DFT results

| compound | space group | case | method | remark | result | expt. |
|---|---|---|---|---|---|---|
| NiFe | Pmma | (001) surface, 17.2 Å film | r²SCAN | - | total magnetic moment per atom 1.83 Bohr magnetons per atom | - |
| Nb$_4$W$_2$Ta$_3$Mo | Amm2, No. 38 | - | r²SCAN | - | theoretical band gap 0.00 eV | - |
| Cs2BrCl | P4/mmm | - | revPBE | doubtful: it includes the strain energy of another functional's geometry | energy relative to the composition-weighted average of CsCl and CsBr in their Pm$\bar{3}$m forms 6.960 meV/atom | - |
| zinc-blende ZnS | F-43m | - | HSE06@PBE | - | theoretical E$_g$^dir 3.152 eV | band gap = 3.68 eV (zinc blende, direct, bulk) |
| In$_2$Ga$_2$Se$_3$Te | P3m1, No. 156 | - | PBE+D3(BJ) | - | theoretical energy gap between occupied and unoccupied states 0.025 eV | - |
| Mo$_3$SeS$_5$ | Cm, No. 8 | - | PBE+D3(BJ) | - | mean spacing of neighbouring layers 6.052 Å | - |
| zinc blende ZnO | - | - | LDA | - | theoretical band gap 0.56 eV | band gap = 3.27 eV (zinc blende) |
| ordered RuGe$_{0.5}$Si$_{0.5}$(100) surface | P2$_1$, No. 4 | film 14.4 angstroms in thickness | PBE | - | workfunction 4.56 eV | - |
| Ga$_3$AsPN | P2$_1$, No. 4 | - | r2SCAN+rVV10 | doubtful: it includes the strain energy of another functional's geometry | energy relative to the composition-weighted average of Ga$_3$P$_2$N and Ga$_3$As$_2$N in their Cmc21 forms 2.442 meV/atom | - |
| Ti$_2$CN | R$\bar{3}$m, No. 166 | O replacing C, 1 out of 7 | vdW-DF-cx | - | D(E) averaged from about 0.4 eV below to about 0.4 eV above E$_F$ 0.321 states/eV per atom | - |
| InAs(110) surface | - | film 8.6 angstroms in thickness | PBE | - | electron affinity (EA) 3.96 eV | electron affinity = 4.9 eV (single crystal, (110) face, photoelectric threshold minus gap) |
| CsSr$_2$AsCl$_2$ | P$\bar{6}$m2, No. 187 | neutral Sr-on-Cs antisite, 24-atom cell, chemical potentials of the pure elements | PW91 | doubtful: it includes the strain energy of another functional's geometry | ΔE$_f$ 1.19 eV | - |
| Sc2AsPO8 | I-4m2 | - | SevenNet-l3i5 (machine-learned potential) | - | volume per atom 11.4 Å³ per atom | - |
| CdPbSSe | I$\bar{4}$m2, No. 119 | - | r²SCAN | - | ΔH$_f$ -0.64 eV per atom | - |
| AlSb(110) surface | - | film 11.0 angstroms in thickness | MS2 | doubtful: it includes the strain energy of another functional's geometry | γ$_{surf}$ 0.70 J/m^2 | - |
| In2AlPAs2 | P3m1 | (11-20) surface, 6.3 Å film | PBE | - | theoretical E$_g$^dir 0.766 eV | - |
| half-Heusler LiZnAs | F-43m | - | r²SCAN | - | G$_H$ 46.97 GPa; E$_{VRH}$ 112.2 GPa; stiffness matrix element C11 115.3 GPa; stiffness matrix element C12 34.02 GPa; stiffness matrix element C44 51.73 GPa; isotropic Poisson ratio (VRH) 0.194 | - |
| Pt3Pd3SiGe2 | P-6 | - | PBEsol | - | ΔH$_f$ -0.59 eV per atom | - |
| InN | - | (110) film, about 11 Å thick, with Al for the outermost In | PBE0@PBE | - | theoretical band gap 1.80 eV | - |
| antifluorite Li$_2$Se(111) surface | - | film 6.9 angstroms in thickness | LDA | - | IP 4.82 eV | - |
| ordered Sn$_{0.5}$Si$_{0.5}$ | F$\bar{4}$3m, No. 216 | As replacing Sn, 1 out of 16 | LDA | doubtful: it includes the strain energy of another functional's geometry | substitution energy E$_{sub}$ 0.61 eV | - |
| In$_3$Al$_2$BN$_6$ | P31m, No. 157 | - | PBE | - | volume per atom 12.3 Å³ per atom | - |
| ordered Zr$_{0.5}$Ti$_{0.5}$N | R$\bar{3}$m, No. 166 | - | PBEsol | - | D(E) averaged from about 0.4 eV below to about 0.4 eV above E$_F$ 0.391 states/eV per atom | - |
| MgHfTiO$_5$(100) surface | C2/m, No. 12 | film 10.0 angstroms in thickness | PBEsol | - | IP 7.32 eV | - |